Calculated properties

bixbyite indium sesquioxide, Cu-on-In substitution, charge 0, spin 1, on the In site with 6 O at a mean 2.18 Å, about S6 symmetry, nucleus: O with 1 Cu at 2.06 Å and 3 In at 2.16 to 2.22 Å, 2.06 Å from the atom with the most spin, mean of 6 alike / DD-PBE0 on HSE06 geometries / ¹⁷O isotropic hyperfine coupling constant: -23.4 MHz / A_dip(¹⁷O) (A∥ = A_iso + 2A_dip): -13.0 MHz / ¹⁷O quadrupole coupling constant: -3.04 MHz / Voronoi spin population of the atom: 0.151 electrons
alpha-quartz SiO2 (P3221), vacancy of O, charge +1, spin 1/2, about C1 symmetry, nucleus: O with 2 Si at 1.61 to 1.62 Å, 1.62 Å from the atom with the most spin, the 3rd highest in isotropic coupling's size of 3 such / DD-PBE0 on HSE06 geometries (remark: this charge is never the stable one) / ¹⁷O isotropic hyperfine coupling constant: -55.5 MHz / A_dip(¹⁷O) (A∥ = A_iso + 2A_dip): -12.4 MHz / ¹⁷O quadrupole coupling constant: -5.27 MHz / Voronoi spin population of the atom: 0.073 electrons
quartz-type germanium oxide, N-on-O substitution, charge 0, spin 1/2, about C1 symmetry, nucleus: O with 2 Ge at 1.74 to 1.75 Å, 3.29 Å from the atom with the most spin / r²SCAN on HSE06 geometries (remark: in a test radical the isotropic part was over 25% off the all-electron value) / ¹⁷O isotropic hyperfine coupling constant: -3.80 MHz / A_dip(¹⁷O) (A∥ = A_iso + 2A_dip): -1.21 MHz
monoclinic hafnium dioxide, Mn-on-Hf substitution, charge +1, spin 2, about C1 symmetry, nucleus: O with 1 Mn at 1.84 Å and 2 Hf at 2.09 to 2.15 Å, 1.84 Å from the atom with the most spin / DD-PBE0 on HSE06 geometries (remark: the ground state is unsure) / ¹⁷O isotropic hyperfine coupling constant: 0.72 MHz / A_dip(¹⁷O) (A∥ = A_iso + 2A_dip): 3.59 MHz / ¹⁷O quadrupole coupling constant: -4.91 MHz / Voronoi spin population of the atom: 0.024 electrons
monoclinic zirconium oxide, interstitial N, charge 0, spin 1/2, about C1 symmetry, nucleus: O with 3 Zr at 2.05 to 2.13 Å, 3.68 Å from the atom with the most spin / DD-PBE0 on HSE06 geometries (remark: this charge is never the stable one) / ¹⁷O isotropic hyperfine coupling constant: -2.57 MHz / A_dip(¹⁷O) (A∥ = A_iso + 2A_dip): -1.66 MHz / ¹⁷O quadrupole coupling constant: -0.93 MHz / Voronoi spin population of the atom: 0.009 electrons
indium gallium zinc oxide (P2/m), Mg-on-Zn substitution complexed with an O interstitial, Ga and Zn ordered in rows, charge +1, spin 1/2, about Cs symmetry, nucleus: O with 2 Ga at 1.86 to 2.14 Å, 1 Mg at 1.97 Å and 1 Zn at 1.98 Å, 2.58 Å from the atom with the most spin, mean of 2 alike / PBEsol on HSE06 geometries / ¹⁷O isotropic hyperfine coupling constant: -4.75 MHz / A_dip(¹⁷O) (A∥ = A_iso + 2A_dip): -9.24 MHz / ¹⁷O quadrupole coupling constant: -2.62 MHz / Voronoi spin population of the atom: 0.055 electrons
wurtzite zinc(II) oxide, vacancy on the Zn sublattice, charge 0, spin 1, about Cs symmetry, nucleus: O with 4 Zn at 1.96 to 1.98 Å, 3.02 Å from the atom with the most spin, mean of 2 alike / DD-PBE0 on HSE06 geometries / ¹⁷O isotropic hyperfine coupling constant: -1.65 MHz / A_dip(¹⁷O) (A∥ = A_iso + 2A_dip): -2.78 MHz / ¹⁷O quadrupole coupling constant: -0.52 MHz / Voronoi spin population of the atom: 0.029 electrons
sinoite (disilicon dinitride oxide), B-on-Si substitution complexed with interstitial H, charge +1, spin 1/2, about C1 symmetry, nucleus: O with 1 B at 1.43 Å and 1 Si at 1.64 Å, 2.45 Å from the atom with the most spin / DD-PBE0 on HSE06 geometries / ¹⁷O isotropic hyperfine coupling constant: -19.5 MHz / A_dip(¹⁷O) (A∥ = A_iso + 2A_dip): -6.39 MHz / ¹⁷O quadrupole coupling constant: -6.76 MHz / Voronoi spin population of the atom: 0.034 electrons
rutile SnO2 (P42/mnm), Mg on Sn's site, charge -1, spin 1/2, about Cs symmetry, nucleus: O with 2 Sn at 2.14 to 2.17 Å and 1 Mg at 2.20 Å, with the most spin / DD-PBE0 on HSE06 geometries / ¹⁷O isotropic hyperfine coupling constant: -50.3 MHz / A_dip(¹⁷O) (A∥ = A_iso + 2A_dip): -132 MHz / ¹⁷O quadrupole coupling constant: -14.0 MHz / Voronoi spin population of the atom: 0.902 electrons
HfZrO4 (Pc), interstitial N, polar orthorhombic phase, Hf and Zr in alternate (001) planes, charge 0, spin 1/2, about C1 symmetry, nucleus: O with 2 Zr at 2.10 to 2.37 Å and 2 Hf at 2.13 to 2.21 Å, 2.64 Å from the atom with the most spin / DD-PBE0 on HSE06 geometries / ¹⁷O isotropic hyperfine coupling constant: -10.3 MHz / A_dip(¹⁷O) (A∥ = A_iso + 2A_dip): -3.12 MHz / ¹⁷O quadrupole coupling constant: -1.06 MHz / Voronoi spin population of the atom: 0.017 electrons
β-Ga2O3 (C2/m), Si on Ga's site next to a vacancy of Ga, charge -1, spin 1/2, on the Ga site with 4 O at a mean 1.84 Å and the Ga site with 4 O at a mean 1.84 Å, about Cs symmetry, nucleus: O with 3 Ga at 1.84 to 1.95 Å, 2.47 Å from the atom with the most spin / HSE06 (remark: this charge is never the stable one) / ¹⁷O isotropic hyperfine coupling constant: -10.3 MHz / A_dip(¹⁷O) (A∥ = A_iso + 2A_dip): -8.31 MHz / ¹⁷O quadrupole coupling constant: 5.80 MHz / η: 0.40 / Voronoi spin population of the atom: 0.044 electrons / atomic s spin population ρ_s (PAW sphere): 0.002 electrons
rutile TiO2 (P42/mnm), Al on Ti's site next to a vacancy of O, charge +2, spin 1/2, about C1 symmetry, nucleus: O with 2 Ti at 1.89 to 2.07 Å and 1 Al at 1.90 Å, 2.57 Å from the atom with the most spin / PBEsol on HSE06 geometries / ¹⁷O isotropic hyperfine coupling constant: -4.13 MHz / A_dip(¹⁷O) (A∥ = A_iso + 2A_dip): -8.93 MHz / ¹⁷O quadrupole coupling constant: -1.66 MHz / Voronoi spin population of the atom: 0.056 electrons
zircon (ZrSiO₄), vacancy on the Si sublattice, charge -1, spin 1/2, about C1 symmetry, nucleus: O with 1 O at 1.31 Å, part of the defect and with the most spin / PBEsol on HSE06 geometries (remark: the state is in doubt) / ¹⁷O isotropic hyperfine coupling constant: -29.4 MHz / A_dip(¹⁷O) (A∥ = A_iso + 2A_dip): -101 MHz / ¹⁷O quadrupole coupling constant: 17.4 MHz / Voronoi spin population of the atom: 0.598 electrons
α-Al2O3 (R-3c), N on O's site, charge 0, spin 1/2, about C2 symmetry, nucleus: O with 4 Al at 1.86 to 2.02 Å, 2.69 Å from the atom with the most spin, mean of 2 alike / DD-PBE0 on HSE06 geometries / ¹⁷O isotropic hyperfine coupling constant: -15.2 MHz / A_dip(¹⁷O) (A∥ = A_iso + 2A_dip): -6.32 MHz / ¹⁷O quadrupole coupling constant: 2.41 MHz / Voronoi spin population of the atom: 0.036 electrons
4H-carborundum, O-on-C substitution complexed with a vacancy on the Si sublattice, 4H polytype, charge +1, spin 3/2, on the hexagonal site of C and the quasi-cubic site of Si, about Cs symmetry, nucleus: O with 3 Si at 1.84 Å, part of the defect, 3.52 Å from the atom with the most spin / r²SCAN on HSE06 geometries (remark: a state with opposed spins is lower; not HSE06's ground state; in a test radical the isotropic part was over 25% off the all-electron value) / ¹⁷O isotropic hyperfine coupling constant: -1.29 MHz / A_dip(¹⁷O) (A∥ = A_iso + 2A_dip): -0.83 MHz
beta-trisilicon tetranitride (P6₃/m), O-on-N substitution complexed with a vacancy on the N sublattice, charge +1, spin 1/2, on the N site with 3 Si at a mean 1.73 Å and the N site with 3 Si at a mean 1.74 Å, about Cs symmetry, nucleus: O with 2 Si at 1.68 Å, part of the defect, 2.38 Å from the atom with the most spin / r²SCAN on HSE06 geometries (remark: this charge is never the stable one; in a test radical the isotropic part was over 25% off the all-electron value) / ¹⁷O isotropic hyperfine coupling constant: -41.1 MHz / A_dip(¹⁷O) (A∥ = A_iso + 2A_dip): -4.21 MHz
HfSiO4 (I41/amd), P on Si's site, charge -2, spin 1/2, about C1 symmetry, nucleus: O with 1 P at 1.80 Å and 2 Hf at 2.03 to 2.08 Å, 1.8 Å from the atom with the most spin / PBEsol on HSE06 geometries (remark: this charge is never the stable one) / ¹⁷O isotropic hyperfine coupling constant: -105 MHz / A_dip(¹⁷O) (A∥ = A_iso + 2A_dip): -16.7 MHz / Voronoi spin population of the atom: 0.118 electrons